Ti₂CrAl₅ (space group P4/mmm, no. 123) (double counting: fixed, bands: pbesol, kelvin: 600) was studied in PBEsol+DMFT at 600 K with a fixed double counting, paramagnetic, where its Eg (DMFT, paramagnetic) equals 0.0 eV, its DMFT mass enhancement equals 2.06, its Sommerfeld coefficient γ per formula unit from DMFT equals 21.7 mJ/(mol K²), its DMFT persistent local moment equals 1.42 μ_B and its instantaneous local moment from dynamical mean-field theory equals 2.47 μ_B. Mg10Si3O14F4 (space group Pnnm) was studied in DFT-r2SCAN, where its B0 equals 153 GPa.